We ran DFT-PBEsol on the (001) surface of Mg2PdAu8 [C2/m] (18.6 Å film) and found that its electronic density of states near the Fermi level (within about 0.2 eV) is 0.317 states/eV per atom.
When neutral H in an interstitial position in CsGeO₆I [P312, #149] (27-atom cell) is calculated with r²SCAN+D3(BJ)-ATM, the total magnetization of the cell is 1 μB and the maximum local spin moment is 0.172 μB.
We ran DFT-r2SCAN on Ba2CdB2O6 [C2/m] and found that its theoretical band-gap energy is 3.96 eV.
We ran DFT-r2SCAN on a neutral Zn monovacancy in ZnTi₄N₂ [Cmcm, #63] (42-atom cell) and found that its electronic density of states near the Fermi level (within about 0.4 eV) is 0.460 states/eV per atom.
When Ni₆Pt₆TiHf₃ [Fmm2, #42] is calculated with MACE-MPA-0 (machine-learned potential), the average volume per atom is 14.4 Å^3/atom.
We ran RS-DDH on a substitutional In impurity at the Ga site in GaCd₂AgTe₄ [I-42m, #121] (1 in 4) and found that its theoretical width of the largest electronic gap close to E_F is 1.164 eV and its theoretical E_LUMO − E_HOMO is 1.164 eV.
When CuPtNb(11-20) surface [P-6m2, #187] (4.3 Å film) is calculated with BEEF-vdW, the theoretical band-gap energy is 0.00 eV.
We ran rVV10 on Cd3S2Te [Cm] and found that its theoretical width of the largest electronic gap close to E_F is 0.292 eV and its theoretical E_LUMO − E_HOMO is 0.292 eV.